Calculated properties

According to r²SCAN, Ca2YPd2 in P4/mbm has an imaginary part of the interband dielectric function at 0.5 eV of 61, an imaginary part of the interband dielectric function at 0.75 eV of 33, an imaginary part of the interband dielectric function at 1 eV of 34, an imaginary part of the interband dielectric function at 1.25 eV of 29, an imaginary part of the interband dielectric function at 1.5 eV of 19 and an imaginary part of the interband dielectric function at 2 eV of 14.

According to r²SCAN, Sr2Pt2Zn3 in C2/m has an imaginary part of the interband dielectric function at 0.5 eV of 49, an imaginary part of the interband dielectric function at 0.75 eV of 51, an imaginary part of the interband dielectric function at 1 eV of 48, an imaginary part of the interband dielectric function at 1.25 eV of 31, an imaginary part of the interband dielectric function at 1.5 eV of 18 and an imaginary part of the interband dielectric function at 2 eV of 10.

According to r²SCAN, Ba$_2$LaReO$_6$ in Fm$\bar{3}$m has an imaginary part of the interband dielectric function at 3 eV of 0.48 and an imaginary part of the interband dielectric function at 5 eV of 4.7.

According to r²SCAN, HfNi$_5$P$_2$ in Immm has an imaginary part of the interband dielectric function at 0.5 eV of 76, an imaginary part of the interband dielectric function at 0.75 eV of 41, an imaginary part of the interband dielectric function at 1 eV of 29, an imaginary part of the interband dielectric function at 1.25 eV of 24, an imaginary part of the interband dielectric function at 1.5 eV of 21 and an imaginary part of the interband dielectric function at 2 eV of 17.

At the r²SCAN level, V$_4$Ru$_5$Zn in P4/mmm shows an imaginary part of the interband dielectric function at 0.5 eV of 64, an imaginary part of the interband dielectric function at 0.75 eV of 48, an imaginary part of the interband dielectric function at 1 eV of 32, an imaginary part of the interband dielectric function at 1.25 eV of 32, an imaginary part of the interband dielectric function at 1.5 eV of 41 and an imaginary part of the interband dielectric function at 2 eV of 42.

At the r²SCAN level, Ba$_2$Pd$_6$ZnGa in C2/m shows an imaginary part of the interband dielectric function at 3 eV of 12 and an imaginary part of the interband dielectric function at 5 eV of 4.3.

According to r²SCAN, cubic TmCu₄Ag in #216 has an imaginary part of the interband dielectric function at 3 eV of 8.5 and an imaginary part of the interband dielectric function at 5 eV of 5.0.

According to r2SCAN+rVV10, La$_6$Sb$_2$As$_3$Se in C2/m has an imaginary part of the interband dielectric function at 0.5 eV of 0.66, an imaginary part of the interband dielectric function at 0.75 eV of 0.32, an imaginary part of the interband dielectric function at 1 eV of 0.80, an imaginary part of the interband dielectric function at 1.25 eV of 3.2, an imaginary part of the interband dielectric function at 1.5 eV of 6.5 and an imaginary part of the interband dielectric function at 2 eV of 7.3.